First-principles data

Q: What does rev-vdW-DF2 give for GeSb2B6N6Te (P3)?
A: The net moment is 0.00 μB per atom.

Q: What does DFT (r2SCAN) give for Sc4ZrAu5 (P4/m)?
A: The net moment is 0.00 μB per atom.

Q: What does hybrid DFT (HSE06) give for InWO4 (C2/m)?
A: The net moment is 0.00 μB per atom.

Q: What does DFT (r2SCAN) give for Sc2NbN3 (P-3m1)?
A: The net moment is 0.00 μB per atom.

Q: What does DFT (r2SCAN) give for Pd5AgHg2 (I4/mmm)?
A: The net moment is 0.00 μB per atom.

Task: estimate the DFT (PBEsol) result for Mo8O15N (P1).
Answer: net moment 0.00 μB per atom

Q: What does vdW-DF3-opt2 give for ZrMo2O8 (C2/c)?
A: The net moment is 0.00 μB per atom.

Task: estimate the DFT (PBEsol) result for Sc2VMoC4 (P63/mmc).
Answer: net moment 0.00 μB per atom

Q: What does hybrid DFT (HSE06) give for Sc4C3 (I-43d)?
A: The net moment is 0.00 μB per atom.

Q: What does r²SCANh give for ZnAl2SnN4 (I-4)?
A: The net moment is 0.00 μB per atom.

Q: What does DFT (PBEsol) give for Hf5Si3B (P63/mcm)?
A: The net moment is 0.00 μB per atom.

Q: What does DFT (r2SCAN) give for YNb3O6 (P-62m)?
A: The net moment is 0.00 μB per atom.

Task: estimate the DFT (PBEsol) result for Mg3SnBr3 (Pm-3m) (remark: the magnetic order is undecided).
Answer: net moment 0.03 μB per atom

Task: estimate the DFT (r2SCAN) result for Pd3TeO6 (C2/m).
Answer: net moment 0.00 μB per atom

Task: estimate the DFT (r2SCAN) result for HfPd8 (I4/mmm).
Answer: net moment 0.00 μB per atom

Task: estimate the r²SCAN+rVV10 result for AlNOF4 (Pc).
Answer: net moment 0.00 μB per atom

Task: estimate the DFT (r2SCAN) result for Ta4ZnGaC (F-43m).
Answer: net moment 0.00 μB per atom

Q: What does DFT (PBEsol) give for YSc3 (Cmcm)?
A: The net moment is 0.00 μB per atom.

Task: estimate the optB86b-vdW result for CaMg3BiSb2Te (R-3m).
Answer: net moment 0.00 μB per atom

Q: What does r²SCAN+rVV10 give for Nb2VGa2 (P4/mbm) (remark: the magnetic order is undecided)?
A: The net moment is 0.05 μB per atom.

Task: estimate the DFT (PBEsol) result for TiPt4Zn2Al (P4/mmm).
Answer: net moment 0.00 μB per atom

Q: What does DFT (r2SCAN) give for TbNiGeH2 (P63/mmc) (remark: 4f moments left out)?
A: The net moment is 0.00 μB per atom.

Q: What does r²SCAN+D4 give for GeSi2Sb (R-3m)?
A: The net moment is 0.00 μB per atom.

Task: estimate the r²SCAN+rVV10 result for Cs4Mg7Ge6Sb10 (R3c).
Answer: net moment 0.00 μB per atom